{"formula": "amorphous Ga-Zn-O with Ga:Zn = 1:5", "case": "Zn atom (bonded to 4 O; 3.61 Å from the defect) at an O vacancy holding two H (charge +2; as one H on metal and a hydroxyl; the missing O was bonded to 1 Ga and 3 Zn; nearest metals Ga at 1.7 Å, Zn at 2.1 Å, Zn at 2.1 Å, Zn at 2.3 Å and Zn at 3.4 Å)", "xc": "HSE06 on r²SCAN geometries", "remark": "such values missed their lab check; a learned potential made the glass", "C_Q(⁶⁷Zn) [MHz]": 24.9}
{"formula": "amorphous In-Ga-O with In:Ga = 1:5", "case": "O atom (bonded to 3 Ga; 3.52 Å from the defect) at interstitial H (charge -1; as a hydroxyl; nearest metals Ga at 2.3 Å, Ga at 2.8 Å, Ga at 2.8 Å, Ga at 2.8 Å and Ga at 3.2 Å)", "xc": "r2SCAN meta-GGA", "remark": "not checked against measurements; a learned potential made the glass; the structure isn't a minimum in HSE06; metals trap two of the electrons, and in HSE06 such forms are almost never as stable as charge +1; without the cell's charged background, about 0.2 eV higher per unit of positive charge; with the core hole its sign may differ", "O 1s binding energy shift in the initial-state approximation, relative to the O mean in the pristine film [eV]": -0.36, "O 1s BE shift (initial state only, same atom, defective minus pristine) [eV]": -0.39}
{"formula": "gaseous Cr(CO)4(NH3)", "case": "name: amminetetracarbonylchromium", "xc": "PBE0-D3(BJ)//ωB97X-D3(BJ)", "remark": "not checked against measurements", "vertical EA [eV]": 0.97, "electron affinity (adiabatic) [eV]": 1.21, "anion vertical detachment energy [eV]": 1.54}
{"formula": "splitting of surface-bound SiH₃CH₃ into adsorbed SiH₂CH₃ and one hydrogen adatom on the silicon-terminated (110) face of Mo₃Si precovered with 7.4 bromine atoms per square nanometer", "case": "1.35 nm² cell", "xc": "optB88-vdW//rev-vdW-DF2", "remark": "not checked against measurements", "Δ_rE for separately adsorbed species [eV]": 0.65}